Simulation summary

According to optPBE-vdW, the (100) surface of CaSc2Pd2 intermetallic in P4/mbm (3.9 Å film) has a WF of 3.5 eV. At the HSE06 level, the (001) surface of Co2Ag2Cu intermetallic in C2/m (11.0 Å film) shows a WF of 4.1 eV.